indium vanadium telluride (In2VTe4) (P-3m1, trigonal) was studied in Boltzmann equation in r2SCAN+rVV10 (remark: without scattering by spins), where its lattice thermal conductivity anisotropy ratio κ_max/κ_min at room temperature (BTE, r2SCAN) equals 7.23, its smallest eigenvalue of the κ_L tensor at room temperature (r2SCAN-BTE) equals 1.13 W/(m·K) and its r²SCAN+rVV10 κ_l,avg at room temperature equals 5.8 W/(m·K). copper iron selenide (CuFeSe2) (I-42d, tetragonal) was studied in Boltzmann equation in r2SCAN (remark: without scattering by spins), where its lattice thermal conductivity anisotropy ratio κ_max/κ_min at room temperature (BTE, r2SCAN) equals 1.03, its smallest eigenvalue of the κ_L tensor at room temperature (r2SCAN-BTE) equals 7.69 W/(m·K) and its directionally averaged lattice thermal conductivity κ_L at room temperature from the r2SCAN phonon BTE equals 7.76 W/(m·K). Within Boltzmann equation in r2SCAN, potassium sodium nickel hydride (K2NaNi3H9) (R-3m, rhombohedral) (remark: without scattering by spins) is found to have a lattice thermal conductivity anisotropy ratio κ_max/κ_min at room temperature (BTE, r2SCAN) of 1.87, a smallest eigenvalue of the κ_L tensor at room temperature (r2SCAN-BTE) of 6.51 W/(m·K) and a Tr(κ_L)/3 (r2SCAN, T = 300 K) of 8.39 W/(m·K). Si2Te3 (R3, rhombohedral) (temperature: 300) was studied in Boltzmann equation in r2SCAN, where its lattice thermal conductivity anisotropy ratio κ_max/κ_min at room temperature (BTE, r2SCAN) equals 1.20, its r2SCAN Boltzmann-equation mean phonon linewidth relative to frequency at room temperature equals 1.89 % and its Wigner coherence term as a fraction of the total lattice thermal conductivity at room temperature (r2SCAN, Boltzmann transport) equals 13.84 %. copper indium gallium selenide (Cu3In2GaSe6) (C2, monoclinic) was studied in Boltzmann equation in r2SCAN, where its lattice thermal conductivity anisotropy ratio κ_max/κ_min at room temperature (BTE, r2SCAN) equals 1.07, its smallest eigenvalue of the κ_L tensor at room temperature (r2SCAN-BTE) equals 5.38 W/(m·K), its mean fractional phonon linewidth ⟨Γ/ω⟩ at room temperature from r²SCAN equals 2.8 % and its directionally averaged lattice thermal conductivity κ_L at room temperature from the r2SCAN phonon BTE equals 5.59 W/(m·K). Within Boltzmann equation in r2SCAN+rVV10, bismuth manganese telluride (Bi2MnTe4) (R-3m, rhombohedral) (remark: without scattering by spins) is found to have a lattice thermal conductivity anisotropy ratio κ_max/κ_min at room temperature (BTE, r2SCAN) of 2.65, a lattice thermal conductivity along the least conductive direction at room temperature (dispersion-corrected r2SCAN) of 0.66 W/(m·K) and a directionally averaged lattice thermal conductivity κ_L at room temperature from the r2SCAN phonon BTE of 1.39 W/(m·K). stannite Cu2CdSiTe4 was studied in Boltzmann equation in r2SCAN+rVV10, where its lattice thermal conductivity anisotropy ratio κ_max/κ_min at room temperature (BTE, r2SCAN) equals 1.28, its smallest eigenvalue of the κ_L tensor at room temperature (r2SCAN-BTE) equals 4.25 W/(m·K), its r2SCAN+vdW average phonon linewidth-to-frequency ratio at room temperature equals 1.6 % and its directionally averaged lattice thermal conductivity κ_L at room temperature from the r2SCAN phonon BTE equals 5.04 W/(m·K). Within Boltzmann equation in r2SCAN, Li2ScMgSnSb (R3m, rhombohedral) (remark: without scattering by electrons) is found to have a lattice thermal conductivity anisotropy ratio κ_max/κ_min at room temperature (BTE, r2SCAN) of 1.07, a smallest eigenvalue of the κ_L tensor at room temperature (r2SCAN-BTE) of 1.72 W/(m·K), a directionally averaged lattice thermal conductivity κ_L at room temperature from the r2SCAN phonon BTE of 1.76 W/(m·K) and a mean phonon thermal conductivity κ_ph at room temperature and 50 nm grain size calculated with the r2SCAN functional of 1 W/(m·K). Within Boltzmann equation in r2SCAN, erbium tungsten boride (ErWB4) (Pbam, orthorhombic) (remark: without scattering by electrons; metallic, and in good metals electrons carry most of the heat; the lattice part leaves out scattering by electrons, so may be too high) is found to have a lattice thermal conductivity anisotropy ratio κ_max/κ_min at room temperature (BTE, r2SCAN) of 1.62, a smallest eigenvalue of the κ_L tensor at room temperature (r2SCAN-BTE) of 27.82 W/(m·K) and a Tr(κ_L)/3 (r2SCAN, T = 300 K) of 36.7 W/(m·K). ordered Sn0.5Ge0.5Te (R3m, rhombohedral) was studied in Boltzmann equation in r2SCAN+rVV10, where its lattice thermal conductivity anisotropy ratio κ_max/κ_min at room temperature (BTE, r2SCAN) equals 1.38, its smallest eigenvalue of the κ_L tensor at room temperature (r2SCAN-BTE) equals 1.25 W/(m·K), its r2SCAN Boltzmann-equation mean phonon linewidth relative to frequency at room temperature equals 2.50 % and its directionally averaged lattice thermal conductivity κ_L at room temperature from the r2SCAN phonon BTE equals 1.57 W/(m·K). Tb4FeCr3O12 (P21/c) was studied in Boltzmann equation in r2SCAN+rVV10 (remark: without scattering by spins), where its lattice thermal conductivity anisotropy ratio κ_max/κ_min at room temperature (BTE, r2SCAN) equals 1.14, its smallest eigenvalue of the κ_L tensor at room temperature (r2SCAN-BTE) equals 6.95 W/(m·K) and its r²SCAN+rVV10 κ_l,avg at room temperature equals 7.4 W/(m·K). Within Boltzmann equation in r2SCAN, titanium tin oxide (TiSn7O16) (Immm, orthorhombic) is found to have a lattice thermal conductivity anisotropy ratio κ_max/κ_min at room temperature (BTE, r2SCAN) of 1.14, a smallest eigenvalue of the κ_L tensor at room temperature (r2SCAN-BTE) of 21.74 W/(m·K), a r2SCAN Boltzmann-equation mean phonon linewidth relative to frequency at room temperature of 1.01 % and a Tr(κ_L)/3 (r2SCAN, T = 300 K) of 23.47 W/(m·K). Within Boltzmann equation in r2SCAN, B1 CdO (remark: without scattering by electrons) is found to have a lattice thermal conductivity anisotropy ratio κ_max/κ_min at room temperature (BTE, r2SCAN) of 1.00, a smallest eigenvalue of the κ_L tensor at room temperature (r2SCAN-BTE) of 11.67 W/(m·K) and a Tr(κ_L)/3 (r2SCAN, T = 300 K) of 11.7 W/(m·K). defect chalcopyrite CoGa2S4 was studied in Boltzmann equation in r2SCAN (remark: without scattering by spins), where its lattice thermal conductivity anisotropy ratio κ_max/κ_min at room temperature (BTE, r2SCAN) equals 1.30, its smallest eigenvalue of the κ_L tensor at room temperature (r2SCAN-BTE) equals 15.35 W/(m·K) and its Tr(κ_L)/3 (r2SCAN, T = 300 K) equals 16.87 W/(m·K). Within Boltzmann equation in r2SCAN, yttrium tungsten boride (YWB4) (Pbam, orthorhombic) (remark: without scattering by electrons; metallic, and in good metals electrons carry most of the heat; the lattice part leaves out scattering by electrons, so may be too high) is found to have a lattice thermal conductivity anisotropy ratio κ_max/κ_min at room temperature (BTE, r2SCAN) of 1.88, a smallest eigenvalue of the κ_L tensor at room temperature (r2SCAN-BTE) of 27.79 W/(m·K) and a Tr(κ_L)/3 (r2SCAN, T = 300 K) of 39.4 W/(m·K). Within Boltzmann equation in r2SCAN, ordered Mg0.2Zn0.8S (P3m1, trigonal) is found to have a lattice thermal conductivity anisotropy ratio κ_max/κ_min at room temperature (BTE, r2SCAN) of 1.76, a smallest eigenvalue of the κ_L tensor at room temperature (r2SCAN-BTE) of 13.04 W/(m·K), a r2SCAN Boltzmann-equation mean phonon linewidth relative to frequency at room temperature of 1.70 % and a Tr(κ_L)/3 (r2SCAN, T = 300 K) of 19.6 W/(m·K). Within Boltzmann equation in r2SCAN+rVV10, NiGeS (Pbca, orthorhombic) (remark: without scattering by electrons) is found to have a lattice thermal conductivity anisotropy ratio κ_max/κ_min at room temperature (BTE, r2SCAN) of 1.26, a smallest eigenvalue of the κ_L tensor at room temperature (r2SCAN-BTE) of 13.31 W/(m·K) and a directionally averaged lattice thermal conductivity κ_L at room temperature from the r2SCAN phonon BTE of 15.03 W/(m·K). Within Boltzmann equation in r2SCAN, nickel platinum oxide (NiPtO3) (P2_1/c, monoclinic) (remark: without scattering by spins) is found to have a lattice thermal conductivity anisotropy ratio κ_max/κ_min at room temperature (BTE, r2SCAN) of 1.42, a smallest eigenvalue of the κ_L tensor at room temperature (r2SCAN-BTE) of 16.70 W/(m·K) and a Tr(κ_L)/3 (r2SCAN, T = 300 K) of 20.0 W/(m·K). Within Boltzmann equation in r2SCAN, manganese platinum oxide (MnPt3O8) (Pmc2_1, orthorhombic) (remark: without scattering by spins) is found to have a lattice thermal conductivity anisotropy ratio κ_max/κ_min at room temperature (BTE, r2SCAN) of 2.86, a smallest eigenvalue of the κ_L tensor at room temperature (r2SCAN-BTE) of 26.95 W/(m·K) and a Tr(κ_L)/3 (r2SCAN, T = 300 K) of 46.6 W/(m·K).